Compound	Symmetry	Case	Theory	Total energy with respect to the Fmm2 configuration with 33% unlike-atom pairs [meV atom⁻¹]
Ca8Pd5AuZn2	Fmm2	ordered, space group Fmm2, 50% unlike pairs	SevenNet-l3i5 (machine-learned potential)	10.43